tetragonal GaInNa$_{2}$Te$_{4}$ (space group I-4, #82) | HSE06 | calculated minimum direct band gap: 2.199 eV